crystal, symmetry, theory, inverse range of the screening [Å⁻¹]
AgHoTe₂, P4̄2₁m, a fit to the RPA's screening (on r²SCAN's bands), 1.22
In₂TeSe₄, I4/m, a fit to the RPA's screening (on r²SCAN's bands), 1.18